Computed values

crystal  space group  functional  energy at which direct absorption first reaches 1 per micrometre [eV]  calculated absorption onset relative to the band gap [eV]  energy at which direct absorption first reaches 10 per micrometre [eV]  absorption coefficient at 589 nm from direct transitions [per μm]  ideal PCE at 0.5 μm absorber thickness (direct transitions only) [%]
Ag2PbCdCl6  R-3  r2SCAN shifted to the HSE06 gap with spin–orbit coupling  3.88  0.15  3.97  0.00  0.1
Co2Ge4O12Zr  P4/nbm, no. 125  r2SCAN+U shifted to the HSE06 gap  4.85  0.75  5.66  0.00  0.0
BiHfNbO6  P4_2nm, no. 102  r2SCAN shifted to the HSE06 gap  3.62  0.15  3.72  0.00  0.9
Br6InNiRb  P312, no. 149  r2SCAN+U+rVV10 shifted to the HSE06 gap  3.88  0.06  3.94  0.00  0.1
KNaTl2I4  P2/m  r2SCAN shifted to the HSE06 gap with spin–orbit coupling  3.25  0.12  3.79  0.00  2.4
Ca2K3O6Pu  C2/m, no. 12  r2SCAN shifted to the HSE06 gap  3.96  0.77  5.31  0.00  0.4
C26H40O2  P-1  r2SCAN+rVV10 shifted to the HSE06 gap  3.81  0.00  3.85  0.00  0.2
Cl6GaRb5  C2/m, no. 12  r2SCAN+rVV10 shifted to the HSE06 gap  5.25  0.01  5.38  0.00  0.0